Task: estimate the RPBE result for Co3Pd (space group P-6m2).
Answer: density of states within about 0.2 eV of the Fermi energy 1.009 states/eV per atom, mean carrier speed at the Fermi energy 2.910 10⁵ m/s, spin polarization near the Fermi level -69.67 % and highest spin magnetic moment among all atomic sites 1.852 μB

Task: estimate the PBE result for Ca1 Cr1 Si1 (space group P6_3/mmc, No. 194).
Answer: highest spin magnetic moment among all atomic sites 3.490 μB